crystal; symmetry; case; method; remark; result
LaPdCuGa; R3m; -; PBEsol+DMFT; -; "largest lasting moment of a d shell in the paramagnet 0.019 μB; largest instantaneous moment of a d shell 0.720 μB; mass enhancement of the quasiparticles 1.005"
In₃Mg₂Pd₂; C2/m; -; DFT-HSE06; -; density of states within about 0.2 eV of the Fermi level 0.240 states/eV per atom
wurtzite gallium monophosphide; -; Cl atom occupying a P lattice site, site fraction 1/18; r2SCAN+SOC; doubtful: it includes the strain energy of another functional's geometry; substitution energy 2.3 eV
AgCu; Cmmm; -; PET-MAD-S 1.6 (machine-learned potential); -; energy of formation 0.1 eV per atom
CdTe₃Zn₂; Cmc2₁; Bi atom occupying a Te lattice site (next to 1 Cd and 3 Zn), site fraction 1/18; DFT-r2SCAN; doubtful; "net spin moment of the cell 0.500 μB; largest spin moment on one atom 0.101 μB"
MoNNb (101); P4/nmm; 11.4 Å slab; optB88-vdW; -; density of states within about 0.2 eV of the Fermi level 0.525 states/eV per atom
Au3In; Pm-3m; neutral N interstitial, 32-atom cell, Au-rich; PET-MAD-S 1.6 (machine-learned potential); -; defect formation energy 2.5 eV
AgAl₅Co₂Cu₂ (010); Cm; 6.0 Å slab; HSE12s; -; calculated band gap 0.0 eV
AlAs₄GaIn₂; P3m1; Cd atom occupying an In lattice site (site 1 of 2), site fraction 1/8; PBEsol+D3(BJ); doubtful: it includes the strain energy of another functional's geometry; substitution energy 0.7 eV
InSn (112̄0); P6̄m2; 19.4 Å slab; DFT-PBEsol; doubtful: the cells may differ in a second way, such as a distortion that only some of them made, so their differences needn't come from the stated change; surface energy 0.6 J/m²
ordered Hf₀.₈₇₅Zr₀.₁₂₅N; P1̄; -; HSE03; -; density of states within about 0.4 eV of the Fermi level 0.284 states/eV per atom
Pt₅Sc₂Zn (100); Pbam; 8.3 Å slab; DFT-r2SCAN; -; surface energy 2.1 J/m²
CaPS₃; R3̄; two-dimensional (2D) nanosheet, 1-layer; HISS; -; electron affinity 3.5 eV
ZrNCl (zirconium chloronitride); -; C atom occupying a N lattice site in a sheet, site fraction 1/8; MS1; doubtful: the moment doesn't fit the electron count, so bands are partly filled on this k-mesh; "net spin moment of the cell 0.775 μB; largest spin moment on one atom 0.214 μB"
Be₅MnTe₆; Cm; -; DFT-PBEsol; -; energy of formation -0.3 eV per atom
C₆Si₅Sn; Cm; In atom occupying a Si lattice site (site 2 of 5), site fraction 1/15; DFT-r2SCAN; -; "lattice constant a 11.85 Å; lattice constant b 3.163 Å; lattice constant c 7.632 Å; mean distance from the doped site to its 4 nearest neighbours 2.181 Å; change in volume per atom 2.551 %"
RhSbO4; I41md; neutral H interstitial, 24-atom cell; DFT-PBEsol; -; density of states within about 0.4 eV of the Fermi level 0.232 states/eV per atom
Ca₂Sr₅ (001); C2/c; 15.9 Å slab; v2-sregTM; -; density of states within about 0.2 eV of the Fermi level 1.502 states/eV per atom
In₃Sn (100); I4/mmm; 7.0 Å slab; DFT-r2SCAN; doubtful; density of states within about 0.2 eV of the Fermi level 0.562 states/eV per atom
Ge₂LaLi; Pnma; Al atom occupying a Ge lattice site (4-fold site), site fraction 1/16; DFT-HSE06; -; density of states within about 0.4 eV of the Fermi level 0.214 states/eV per atom
Mg3FeO4; Pm-3m; -; RPA@r2SCAN; -; energy of formation -2.6 eV per atom
BaMgO₇Si₂Sr; P2₁; -; LMBJ; doubtful; hole mass (harmonic mean over directions) 6.364 m_e
Ga₃InP₃Sb (112̄0); P3m1; 4.0 Å slab; mBEEF; -; electron affinity 3.8 eV
MgNiO₃ (100); Pnma; 5.1 Å slab; HSEsol; doubtful: this k-mesh is coarse for a metal; ionization potential 7.3 eV
CuIr₂Pd; F222; -; PET-OMat-S (machine-learned potential); -; bulk modulus 245 GPa
Cu₃TaZn₂; P4/mmm; Hf atom occupying a Ta lattice site, site fraction 1/4; DFT-r2SCAN; -; density of states within about 0.4 eV of the Fermi level 0.422 states/eV per atom
Sc3Ir2CoSn3; P-62m; neutral Sn-on-Ir antisite, 27-atom cell; DFT-r2SCAN; -; "spin polarisation near the Fermi level 0.09 %; net spin moment of the cell 0.975 μB; largest spin moment on one atom 0.888 μB"
Cd6SSe4Te; Cm; -; DFT-HSE06; -; "calculated widest gap near the Fermi level 1.296 eV; calculated gap between filled and empty levels 1.296 eV"
Al₆AsP₃Sb₂; P3m1; Ge atom occupying an Al lattice site (site 4 of 6), site fraction 1/18; TASK; doubtful: the moment doesn't fit the electron count, so bands are partly filled on this k-mesh; "net spin moment of the cell 0.594 μB; largest spin moment on one atom 0.080 μB"
In5As2Sb3; Cm; -; PET-MAD-S 1.6+D3(BJ) (machine-learned potential); -; bulk modulus 49 GPa
Ni₂P₂U (100); I4/mmm; 3.7 Å slab; DFT-r2SCAN; -; "density of states within about 0.2 eV of the Fermi level 0.911 states/eV per atom; spin polarisation near the Fermi level 46.47 %; largest spin moment on one atom 2.631 μB"
GePt₇; Fm3̄m; neutral Pt vacancy defect (next to 12 Pt), 32-atom host supercell; DFT-PBEsol; -; density of states within about 0.4 eV of the Fermi level 0.957 states/eV per atom